First-principles data

compound  case  method  remark  result
otherwise Cl-covered Si(001)-2×1  reaction H* + H* → H2(g) (recombinative desorption) at the two atoms of one dimer (Ge-H and Ge-H), 2.36 nm² cell  r2SCAN+rVV10  -  R(H-H) in the transition-state geometry, new bond 1.04 Å; TS bond length of the shorter of the two Ge–H bonds that are cleaved 1.72 Å; transition-state interatomic distance of the Ge–H bond broken in the reaction, larger of two values 1.99 Å; lower bound on the imaginary frequency of the transition state 1171 1/cm
amorphous SiO<sub>2</sub> with 4.1 OH/nm²  reaction O-H* + SiH3(NiPr2) → O-SiH2(NiPr2)* + H2 (SiH3(NiPr2) = (diisopropylamino)silane), simulation cell cross-section 1.45 nm²  r2SCAN+rVV10  one patch of a glass that a learned potential made; the slab has a lower form  H-H separation at the saddle point (bond formed in the reaction) 0.84 Å; d<sub>TS</sub>(Si–O) of the bond formed in the reaction 2.32 Å; O–H separation at the saddle point for the bond that breaks 1.55 Å; Si–H separation at the saddle point for the bond that breaks 1.79 Å; lower bound on the imaginary frequency of the transition state 575 1/cm
otherwise hydrogen-terminated Si(001) 2x1 surface with rebonded SB-type steps  reaction PH2* + H* → PH* + H2(g) (elimination from an adsorbed fragment; the group's H leaves with the other site's H) at two neighbouring rebonded atoms at a step's foot (Si-PH2 and Si-H), periodic surface cell, 4.73 nm²  r2SCAN+rVV10  the saddle may be that of another motion  R(H-H) in the transition-state geometry, new bond 0.76 Å; transition-state interatomic distance of the P–H bond broken in the reaction 2.63 Å; transition-state interatomic distance of the Si–H bond broken in the reaction 2.69 Å; lower bound on the imaginary frequency of the transition state 162 1/cm